Simulation summary

We ran PBEsol on Tl3B2Ta2NbO12 (Amm2) and found that its calculated VBM–CBM gap is 1.99 eV.